First-principles data

compound & case & functional & remark & adsorption energy E_ads before reaction (negative = exothermic) [eV] & reaction energy ΔE_r (product relative to isolated reactants) [eV] \\
\hline
Ge(110) with a monolayer of H (one on each outermost Ge atom) & etch step (*Ge)(*GeH)2GeH + H2(g) → (*GeH)2GeH2 + *GeH (H2 breaking the Ge-Ge back bond), 1.36 nm² slab model & RPBE//r2SCAN+rVV10 & not checked against measurements & 0.02 & 0.66 \\